Zr5Ru6Ga in Immm | r2SCAN meta-GGA | mean Bader atomic volume of zirconium: 12.7 Å³ | mean Bader atomic volume of ruthenium: 20.5 Å³ | mean Bader atomic volume of gallium: 14.1 Å³